orthorhombic lithium imide (Pnma)
functional: DFT-r2SCAN
distance to the next valence band: 0.00 eV

CH10AlFN2O6P2 (Cmcm)
functional: r²SCAN+rVV10
distance to the next valence band: 0.00 eV

monoclinic C6H6O5S (P2_1/c)
functional: r²SCAN+rVV10
distance to the next valence band: 0.00 eV

rhombohedral K3Y3SnS8 (R-3m)
functional: r²SCAN+rVV10
distance to the next valence band: 0.00 eV